First-principles data

1. NiCo₂Ta (I4̄m2): DFT-LDA density of states within about 0.2 eV of the Fermi level 1.013 states/eV per atom, mean Fermi velocity 1.930 10⁵ m/s, spin polarisation near the Fermi level -44.90 %, largest spin moment on one atom 0.734 μB
2. GaCa₅(110) slab (P4/mmm), slab thickness = 10.6 Å: HSE density of states within about 0.2 eV of the Fermi level 0.556 states/eV per atom
3. Ti₂GeSi₃(110) slab (Pmm2), slab thickness = 4.5 Å: HSE density of states within about 0.2 eV of the Fermi level 0.345 states/eV per atom
4. CoPt3Ni3 (Imm2), (010) surface, 3.6 Å film: r²SCAN density of states within about 0.2 eV of the Fermi level 1.026 states/eV per atom, spin polarisation near the Fermi level -61.28 %, largest spin moment on one atom 2.240 μB
5. AgCoTi₄ (P4/mmm): r2SCAN+rVV10 density of states within about 0.2 eV of the Fermi level 0.581 states/eV per atom, spin polarisation near the Fermi level 7.10 %, largest spin moment on one atom 1.178 μB
6. CuPtLa₂Mg₄(010) slab (Amm2), slab thickness = 6.5 Å: r2SCAN+SOC density of states within about 0.2 eV of the Fermi level 0.630 states/eV per atom
7. Pt₂FeW(110) slab (P4/mmm), slab thickness = 7.7 Å: GGA-PBEsol density of states within about 0.2 eV of the Fermi level 0.825 states/eV per atom, spin polarisation near the Fermi level -19.74 %, largest spin moment on one atom 3.085 μB
8. GaNi₂La(101̄0) slab (P6₃/mmc), slab thickness = 3.6 Å: HSE density of states within about 0.2 eV of the Fermi level 0.607 states/eV per atom
9. Ru₅Nb₂Ti₃(110) slab (P4/mmm), slab thickness = 8.7 Å: SOGGA density of states within about 0.2 eV of the Fermi level 0.719 states/eV per atom
10. Al₅Ti (C2/m): r²SCAN density of states within about 0.2 eV of the Fermi level 0.632 states/eV per atom
11. Ga₂Ti₂Hf(100) slab (P4/mbm), slab thickness = 10.8 Å: HSE density of states within about 0.2 eV of the Fermi level 0.763 states/eV per atom
12. Y6Ga2Al (P-62m): HSE12s density of states within about 0.2 eV of the Fermi level 1.111 states/eV per atom
13. AgBa₅ (P4/mmm): r²SCAN density of states within about 0.2 eV of the Fermi level 1.310 states/eV per atom
14. Ir₅V (Cmmm): r²SCAN density of states within about 0.2 eV of the Fermi level 0.592 states/eV per atom
15. Cr3Ru (P4/mmm), (110) surface, 8.0 Å film: GGA-PBEsol (remark: doubtful) density of states within about 0.2 eV of the Fermi level 1.212 states/eV per atom, spin polarisation near the Fermi level 19.20 %, largest spin moment on one atom 1.225 μB
16. NiCuAl2 (Fm-3m): GGA-PBEsol density of states within about 0.2 eV of the Fermi level 0.223 states/eV per atom, mean Fermi velocity 10.52 10⁵ m/s, shear modulus (Hill average) 66.49 GPa, Young's modulus (Hill average) 174.4 GPa, elastic constant C11 191.8 GPa, elastic constant C12 136.0 GPa
17. CuPtNb(112̄0) slab (P6̄m2), slab thickness = 6.5 Å: BEEF-vdW density of states within about 0.2 eV of the Fermi level 0.862 states/eV per atom
18. Cu3In (I4/mmm): HSE density of states within about 0.2 eV of the Fermi level 0.220 states/eV per atom, mean Fermi velocity 15.20 10⁵ m/s
19. Th₂Ge(101) slab (I4/mcm), slab thickness = 11.6 Å: r2SCAN+rVV10 density of states within about 0.2 eV of the Fermi level 0.933 states/eV per atom
20. ZnAuNi₂, film, in (100) orientation,, thickness t ≈ 8 Å (ordered-cell indices): r²SCAN (remark: doubtful: the cells may be in different spin or electronic states, so their differences needn't come from the stated change) density of states within about 0.2 eV of the Fermi level 0.968 states/eV per atom
21. Al₂Ru₃Mo(110) slab (P4/mmm), slab thickness = 4.2 Å: DFT-LDA density of states within about 0.2 eV of the Fermi level 1.197 states/eV per atom
22. Cu₂Ta(112̄0) slab (P6/mmm), slab thickness = 4.2 Å: r²SCAN density of states within about 0.2 eV of the Fermi level 1.105 states/eV per atom
23. AlW, film, in (001) orientation,, approx. thickness 11 Å, Si instead of the outermost Al: GGA-PBEsol (remark: doubtful) density of states within about 0.2 eV of the Fermi level 0.548 states/eV per atom
24. NbMo3 (R-3m): r²SCAN density of states within about 0.2 eV of the Fermi level 0.468 states/eV per atom, mean Fermi velocity 7.657 10⁵ m/s